Simulation summary

Task: estimate the r²SCAN result for Sn$_{2}$Pd$_{9}$Sb (P4/mmm, no. 123).
Answer: Re(ε) at 633 nm -10 and imaginary dielectric function ε$_{2}$(633 nm) 35

Q: What does r²SCAN give for InNi$_{4}$Mn (F$\bar{4}$3m, no. 216)?
A: The Re(ε) at 633 nm is -7.1 and the imaginary dielectric function ε$_{2}$(633 nm) is 18.

Task: estimate the r²SCAN result for AuZr$_{4}$N$_{2}$ (Cmcm, no. 63).
Answer: Re(ε) at 633 nm -0.30 and imaginary dielectric function ε$_{2}$(633 nm) 18

Q: What does r2SCAN+rVV10 give for Bi$_{2}$Ga$_{2}$Ca (R$\bar{3}$m, no. 166)?
A: The Re(ε) at 633 nm is 19 and the imaginary dielectric function ε$_{2}$(633 nm) is 16.

Q: What does r²SCAN give for Pt$_{3}$Ni$_{4}$ (I4/mmm, no. 139)?
A: The Re(ε) at 633 nm is -16 and the imaginary dielectric function ε$_{2}$(633 nm) is 19.

Q: What does r²SCAN give for MgCu2Zn6 (Immm)?
A: The Re(ε) at 633 nm is -14 and the imaginary dielectric function ε$_{2}$(633 nm) is 24.

Q: What does r²SCAN give for Cu$_{2}$Ni$_{12}$Si$_{7}$ (P$\bar{6}$, no. 174)?
A: The Re(ε) at 633 nm is -2.6 and the imaginary dielectric function ε$_{2}$(633 nm) is 18.

Task: estimate the r²SCAN result for CuNi$_{2}$B (C2/m, no. 12).
Answer: Re(ε) at 633 nm -10 and imaginary dielectric function ε$_{2}$(633 nm) 17

Q: What does r2SCAN+rVV10 give for AuPd$_{2}$Cs$_{2}$ (R$\bar{3}$m, no. 166)?
A: The Re(ε) at 633 nm is -1.5 and the imaginary dielectric function ε$_{2}$(633 nm) is 4.5.

Q: What does r²SCAN give for CaIrIn (Pnma)?
A: The Re(ε) at 633 nm is -2.9 and the imaginary dielectric function ε$_{2}$(633 nm) is 20.

Task: estimate the r²SCAN result for MoTaHf (Imma, no. 74).
Answer: Re(ε) at 633 nm 6.6 and imaginary dielectric function ε$_{2}$(633 nm) 33

Task: estimate the r2SCAN+rVV10 result for Sc$_{5}$Se$_{8}$ (C2/m, no. 12).
Answer: Re(ε) at 633 nm 8.3 and imaginary dielectric function ε$_{2}$(633 nm) 1.7

Task: estimate the r²SCAN result for AlPd$_{4}$Y$_{5}$ (P4/mmm, no. 123).
Answer: Re(ε) at 633 nm -2.6 and imaginary dielectric function ε$_{2}$(633 nm) 12

Q: What does r²SCAN give for Al$_{4}$Ir$_{2}$La$_{3}$ (C2/m, no. 12)?
A: The Re(ε) at 633 nm is -1.9 and the imaginary dielectric function ε$_{2}$(633 nm) is 18.

Q: What does r²SCAN give for Ca8Pt2Bi (C2/m)?
A: The Re(ε) at 633 nm is -4.7 and the imaginary dielectric function ε$_{2}$(633 nm) is 10.

Q: What does r²SCAN give for BiAuPd$_{6}$ (Fm$\bar{3}$m, no. 225)?
A: The Re(ε) at 633 nm is -8.4 and the imaginary dielectric function ε$_{2}$(633 nm) is 21.

Q: What does r²SCAN give for InBa$_{2}$Ge$_{2}$ (C2/m, no. 12)?
A: The Re(ε) at 633 nm is 8.5 and the imaginary dielectric function ε$_{2}$(633 nm) is 14.

Task: estimate the r²SCAN result for Sc4GaC2S (P-6m2).
Answer: Re(ε) at 633 nm 5.2 and imaginary dielectric function ε$_{2}$(633 nm) 11

Task: estimate the r²SCAN result for Sn$_{3}$NiCo$_{2}$Sc$_{3}$ (P$\bar{6}$2m, no. 189).
Answer: Re(ε) at 633 nm 11 and imaginary dielectric function ε$_{2}$(633 nm) 26

Task: estimate the r²SCAN result for CuAu$_{2}$Ge (P4/mmm, no. 123).
Answer: Re(ε) at 633 nm -11 and imaginary dielectric function ε$_{2}$(633 nm) 22

Task: estimate the r²SCAN result for InRh$_{4}$MgSc$_{2}$ (R$\bar{3}$m, no. 166).
Answer: Re(ε) at 633 nm -4.7 and imaginary dielectric function ε$_{2}$(633 nm) 12

Task: estimate the r²SCAN result for Zn$_{2}$Ag$_{3}$Sr$_{2}$ (C2/m, no. 12).
Answer: Re(ε) at 633 nm -9.0 and imaginary dielectric function ε$_{2}$(633 nm) 9.9

Q: What does r²SCAN give for Ga$_{3}$Hf$_{2}$ (Fdd2, no. 43)?
A: The Re(ε) at 633 nm is 5.7 and the imaginary dielectric function ε$_{2}$(633 nm) is 23.

Q: What does r²SCAN give for Al$_{2}$MgCa$_{4}$ (R$\bar{3}$m, no. 166)?
A: The Re(ε) at 633 nm is 0.62 and the imaginary dielectric function ε$_{2}$(633 nm) is 11.

Task: estimate the r²SCAN result for In$_{3}$Ag$_{2}$RhLa$_{3}$ (P$\bar{6}$2m, no. 189).
Answer: Re(ε) at 633 nm -1.4 and imaginary dielectric function ε$_{2}$(633 nm) 19

Q: What does r²SCAN give for ZnAuAgHf (F$\bar{4}$3m, no. 216)?
A: The Re(ε) at 633 nm is -4.1 and the imaginary dielectric function ε$_{2}$(633 nm) is 12.

Q: What does r²SCAN give for Cu$_{2}$Tl$_{2}$SeS$_{3}$ (C2, no. 5)?
A: The Re(ε) at 633 nm is 3.2 and the imaginary dielectric function ε$_{2}$(633 nm) is 8.6.

Q: What does r²SCAN give for Pt$_{5}$Ru$_{3}$ (P4/mmm, no. 123)?
A: The Re(ε) at 633 nm is -25 and the imaginary dielectric function ε$_{2}$(633 nm) is 31.

Task: estimate the r²SCAN result for Pd$_{2}$HfCa (P4/mmm, no. 123).
Answer: Re(ε) at 633 nm -5.9 and imaginary dielectric function ε$_{2}$(633 nm) 8.3

Q: What does r²SCAN give for CoW$_{2}$ (I4/mcm, no. 140)?
A: The Re(ε) at 633 nm is 11 and the imaginary dielectric function ε$_{2}$(633 nm) is 32.

Q: What does r2SCAN+rVV10 give for SrZnBi2 (I4/mmm)?
A: The Re(ε) at 633 nm is 11 and the imaginary dielectric function ε$_{2}$(633 nm) is 8.5.

Q: What does r²SCAN give for Zn$_{2}$LaBaGe$_{2}$ (P$\bar{3}$m1, no. 164)?
A: The Re(ε) at 633 nm is 1.4 and the imaginary dielectric function ε$_{2}$(633 nm) is 18.